DFT results

DFT-PBEsol run on scheelite-type MoBaO4 (space group I41/a, no. 88), magnesium at the molybdenum position (Mg_Mo), sublattice concentration 1/4 (remark: doubtful) finished: total spin moment ms of the cell = 4 μB, maximum local spin moment = 0.896 μB
DFT-PBEsol run on NbHg2F6 (space group P-31m, no. 162), neutral fluorine vacancy (V_F), periodic cell with 27 atoms finished: electronic density of states near the Fermi level (within about 0.4 eV) = 0.048 states/eV per atom